LiSrAs [No. 194] by DFT (r2SCAN) -> formation energy -1.22 eV per atom
BeZnSeTe [No. 25] by SCAN -> volume 22.4 Å³ per atom